vdW-DF3-opt1 run on Ag2HgSiS3Te (space group Cm), (010) surface, 4.0 Å film finished: VBM depth below vacuum = 5.57 eV
r2SCAN meta-GGA run on Al3AsSb2 (space group I-4m2), neutral Sb vacancy, 54-atom cell finished: average nearest-neighbor outward relaxation at the defect site = -0.269 Å, largest displacement of a host atom = 0.602 Å
r2SCAN meta-GGA run on Mo6Ag (space group Fmmm), (001) surface, 15.8 Å film finished: WF = 4.60 eV
HSE06 hybrid DFT run on RbTlIn₂ICl₃ (space group Pm) finished: calculated bandgap = 3.01 eV
HSE06 hybrid DFT run on Pb₇S₂Se₂Te₃ (space group C2/m), Te_Se[0], 42-atom host supercell finished: calculated largest gap near E_F = 0.862 eV, calculated gap between the highest occupied and lowest unoccupied levels = 0.862 eV
HSE06 hybrid DFT run on Sr₃CaRh₈ (space group Cm), V_Sr[0] (next to 12 Rh and 4 Sr), 36-atom cell, chemical potentials of the pure elements (remark: doubtful: it includes the strain energy of another functional's geometry) finished: formation energy = 2.70 eV
r2SCAN+D3(BJ) run on CuAsO₂ (space group P-1), two-dimensional structure, 3 monolayers finished: harmonic mean of the directional hole effective masses = 0.901 m₀
r2SCAN meta-GGA run on Sr₂MgGa₃Al₄ (space group C222), Si_Ga (5-fold site), 1 in every 9 substituted finished: density of states within about 0.4 eV of the Fermi energy = 0.250 states/eV per atom
r2SCAN meta-GGA run on Al₂B₂P₃As (space group P3m1) finished: enthalpy of formation = -0.24 eV per atom
r2SCAN meta-GGA run on CuGa5 (space group I4/mcm), neutral Ga vacancy (10-fold site), 24-atom cell finished: average nearest-neighbor outward relaxation at the defect site = -0.115 Å, largest displacement of a host atom = 0.157 Å
HSE12s run on TaFeAs (space group Pnma) finished: density of states within about 0.4 eV of the Fermi energy = 0.259 states/eV per atom
r2SCAN+rVV10 run on Ge2BiSb3Te8 (space group Cm) (remark: doubtful: it includes the strain energy of another functional's geometry) finished: enthalpy of mixing ΔH_mix from the R3m end members GeSb₂Te₄ and GeBi₂Te₄ = 1.463 meV per atom
PET-OMat-S (machine-learned potential) run on Ag₂In₂STeSe₂ (space group C2) finished: enthalpy of formation = -0.39 eV per atom
r2SCAN+D3(BJ) run on Ga₃Al₃B₂P₈ (space group R3m), Se_P (site 1 of 8), 1 in every 24 substituted (remark: doubtful) finished: calculated largest gap near E_F = 0.290 eV
HSE06+D3(BJ) run on W₄MoS₆Te₄ (space group Cm) finished: CBM effective mass = 0.75 m₀
r2SCAN meta-GGA run on MgCd₂ZnS₄ (space group R3m), V_S[0] (next to 3 Mg and 1 Zn), 32-atom host supercell finished: average nearest-neighbor outward relaxation at the defect site = -0.211 Å, largest displacement of a host atom = 0.595 Å
r2SCAN meta-GGA run on Sb₂Se₃, Te_Se (site 1 of 2) in a sheet, 1 in every 18 substituted (remark: doubtful: the result may have an error that comes from the set-up or the analysis) finished: electron affinity χ = 3.86 eV
DFT (PBEsol) run on GeS₂ (space group Fdd2), (100) face, slab thickness = 6.4 Å finished: VBM depth below vacuum = 5.59 eV
r2SCAN meta-GGA run on PuCo₂Si₂ (space group Fmmm), Co_Pu[0], 30-atom cell, chemical potentials of the pure elements (remark: doubtful: it includes the strain energy of another functional's geometry) finished: formation energy = 3.41 eV
DFT (PBEsol) run on SrB2NbO6 (space group R-3) finished: density of states within about 0.4 eV of the Fermi energy = 0.672 states/eV per atom
DFT-LDA run on ScTe (space group Fm-3m) finished: density of states within about 0.4 eV of the Fermi energy = 0.853 states/eV per atom
HSE06 hybrid DFT run on YPt₂Al (space group R-3m), V_Pt[0], 32-atom host supercell finished: density of states within about 0.4 eV of the Fermi energy = 0.400 states/eV per atom
DFT (PBEsol) run on CaZnW₂O₈ (space group I-4) (remark: doubtful: the cell and its end members may not have kept one structure) finished: enthalpy of mixing ΔH_mix from the I41/a end members CaWO₄ and ZnWO₄ = 29.50 meV per atom
HSE12s+SOC run on ScTe₄, slab cut parallel to the (100) plane, slab thickness of about 13 Å finished: calculated E_g (direct) = 0.772 eV